Simulation summary

When the initial uptake of RuO4 after the inhibitor pyridine (100 Pa; a full layer wherever it stays) on clean (100) face of TiN versus amorphous Si3N4 carrying 4.3 NH2 and 4.3 NH groups per square nanometer (10 Pa precursor partial pressure) is calculated with transition-state theory on rev-vdW-DF2//r2SCAN+rVV10 (no better than guessing on published processes) (remark: this method missed its lab check on sticking probabilities; first steps on ideal surfaces, not a film's selectivity; one patch of a glass that a learned potential made; the slab has a lower form; this approach missed its lab check on selectivity; uptake on TiN(100) may be too high), the log10 of the uptake rate on TiN(100) over that on Si3N4 at 150 °C is 9.5 and the log10 of the uptake rate on TiN(100) over that on Si3N4 at 250 °C is 9.0.